Calculated properties

compound, space group, case, functional, result
tin phosphide (Sn2P), No. 141, -, PBE+D3(BJ), minimum optical phonon frequency ω_min at the Γ point (imaginary modes negative) 55.77 cm⁻¹
Ta2NbWCo12 intermetallic, No. 139, +1.6% biaxial strain parallel to (001), PET-OMAD-S (machine-learned potential), total energy per atom referenced to zero strain 6.942 meV/atom; avg. in-plane stress (+ = tension) 6.070 GPa